Calculated properties

According to DFT-PBEsol, Zr5NbC5 (C2/m, #12) has a lowest optical phonon at the zone centre (negative if imaginary) of 167.3 cm⁻¹.
At the rVV10 level, Fe2PtNiN (P4/mmm, #123) shows a lowest optical phonon at the zone centre (negative if imaginary) of 121.0 cm⁻¹.
According to PET-OMat-S (machine-learned potential), Sc5GaTe4 (I4/m) has a lowest optical phonon at the zone centre (negative if imaginary) of 52.65 cm⁻¹.
According to MACE-MPA-0+D3(BJ) (machine-learned potential), BaPbHgO2Br2 (Cm, #8) has a lowest optical phonon at the zone centre (negative if imaginary) of 47.32 cm⁻¹.
At the SevenNet-0 (machine-learned potential) level, W6NiGa (Pm-3, #200) shows a lowest optical phonon at the zone centre (negative if imaginary) of 81.66 cm⁻¹.
At the DFT-r2SCAN level, BaCu2GeS4 (I222, #23) shows a lowest optical phonon at the zone centre (negative if imaginary) of 34.96 cm⁻¹.
At the SevenNet-l3i5 (machine-learned potential) level, Zn3Cu2O5 (Immm, #71) shows a lowest optical phonon at the zone centre (negative if imaginary) of -257.2 cm⁻¹.
According to MACE-MPA-0 (machine-learned potential), Sc4PtNi2Ge (R-3m, #166) has a lowest optical phonon at the zone centre (negative if imaginary) of 54.75 cm⁻¹.
According to DFT-HSE06, TiPtNi2Ge2 (P4mm, #99) has a lowest optical phonon at the zone centre (negative if imaginary) of 55.75 cm⁻¹.
According to DFT-PBEsol, Hf3VCo2Ge3 (Amm2) has a lowest optical phonon at the zone centre (negative if imaginary) of 82.04 cm⁻¹.
At the MACE-MPA-0 (machine-learned potential) level, RhAgCuAl5 (P3m1, #156) shows a lowest optical phonon at the zone centre (negative if imaginary) of 56.97 cm⁻¹.
According to HSE12s, ScLiAlSn (Pmmm) has a lowest optical phonon at the zone centre (negative if imaginary) of 139.5 cm⁻¹.
At the r2SCAN+D3(BJ) level, C6H14N4O4Te2 (P-1, #2) (at 1 gigapascals) shows a lowest optical phonon at the zone centre (negative if imaginary) of 45.62 cm⁻¹.
At the SevenNet-l3i5 (machine-learned potential) level, Ge4SSeTe2 (P4/mmm) shows a lowest optical phonon at the zone centre (negative if imaginary) of -144.5 cm⁻¹.
According to DFT-PBEsol, KAg3CdC6N6 (P312, #149) has a lowest optical phonon at the zone centre (negative if imaginary) of 33.96 cm⁻¹.
At the optB88-vdW level, Mg3CrO6 (R3, #146) shows a lowest optical phonon at the zone centre (negative if imaginary) of 178.0 cm⁻¹.